| Compound | Space group | System | Functional | Remark | Result |
|---|---|---|---|---|---|
| orthorhombic Pt3AgCu2Al2 | #47 | - | r2SCAN | - | mean density of states in a window of roughly ±0.2 eV centred on EF 0.227 states/eV per atom; G_Hill 75.80 GPa; Hill Young's modulus EH 200.5 GPa; ν (Hill average) 0.323; longitudinal wave velocity of the polycrystalline aggregate 4.735 km/s; transverse acoustic velocity vT in polycrystalline form 2.423 km/s |
| rhombohedral SrPbF6 | #148 | on the lattice of BaPbF6 | DSH | - | calculated minimum direct band gap 8.207 eV |
| tetragonal Sc4ZrN5 | #87 | +0.5% biaxial strain in the (100) plane | HSE06 | - | average volume per atom 11 Å3/atom |
| RbPrSe2 | R-3m | at 0.5 GPa | HSE06 | - | maximum spin magnetic moment on a single atom 1.988 Bohr magnetons |
| Pb2ZnS3 | Amm2 | - | SevenNet-0 (machine-learned potential) | - | min. optical phonon freq. at Γ (imag. as negative) -157.9 1/cm |
| tetragonal Na2MnSiSe4 | #81 | +1% biaxial strain in the (100) plane | optB88-vdW | - | calculated VBM–CBM gap 1.2 eV |
| orthorhombic ordered Ga0.625Al0.375P | #38 | -3% uniaxial strain along [001] | r2SCAN | - | calculated VBM–CBM gap 1.6 eV |
| trigonal BaIrPtO6 | #149 | - | r2SCAN+SOC | - | net magnetization 0.3 μ_B/atom |
| trigonal PbHg2S3 | #156 | - | MS0 | - | calculated minimum direct band gap 0.649 eV |
| monoclinic Ta4Co3Ir3Al6 | #5 | - | PET-OMat-S (machine-learned potential) | without LO-TO splitting | top zone-centre optical mode 383 1/cm |
| orthorhombic MnFeCo2Pb2 | #26 | - | PBEsol | - | net magnetization 1.3 μ_B/atom |
| orthorhombic Ge3Pb5 | #42 | - | WC | doubtful: it includes the strain energy of another functional's geometry | ΔEf 0.3 eV atom⁻¹ |
| cubic Cu6TiWSe8 | #216 | - | PBEsol | - | electron effective mass m* 0.82 m₀ |
| hexagonal Zr5CdPb3 | #193 | +1% biaxial strain in the (0001) plane | HSE06 | - | mean density of states in a window of roughly ±0.4 eV centred on EF 0.591 states/eV per atom |
| SnS2 | - | free-standing 2D crystal, +2.4% biaxial strain in its plane | r2SCAN | - | electron effective mass m* 0.40 m₀ |
| C6H8N2O2 | P21/c | - | rVV10 | - | electron effective mass m* 2.49 m₀ |
| Cd5ZnSe4Te2 | P3m1 | - | PET-OMat-S+D3(BJ) (machine-learned potential) | - | bulk modulus B0 46 GPa |
| trigonal NbW3S5Te3 | #156 | -1.5% biaxial strain in the (0001) plane | HSE06+D3(BJ) | - | mean density of states in a window of roughly ±0.4 eV centred on EF 0.242 states/eV per atom |
| Hf3SnS7Se | P3m1 | - | PET-OMat-S+D3(BJ) (machine-learned potential) | - | elastic stiffness c44 13.01 GPa; ν (Hill average) 0.229 |
| trigonal NbCr3Al2C2 | #156 | -1% biaxial strain in the (0001) plane | HISS | - | calculated VBM–CBM gap 0.0 eV |
| Ba3HfZr2As6 | C2/m | - | PBEsol | - | ΔEf -1.1 eV atom⁻¹ |
| rhombohedral ordered Cd0.25Mg0.75S0.5Te0.5 | #160 | - | PBEsol | - | electron effective mass m* 0.16 m₀ |
| Ge2SiN4 | I-42d | +2% uniaxial strain along [001], other dimensions held | TPSS | - | calculated minimum direct band gap 2.777 eV |
| tetragonal EuSe2 | #129 | - | WC | - | mean density of states in a window of roughly ±0.2 eV centred on EF 1.601 states/eV per atom; degree of spin polarisation around EF 88.68 %; maximum spin magnetic moment on a single atom 6.481 Bohr magnetons |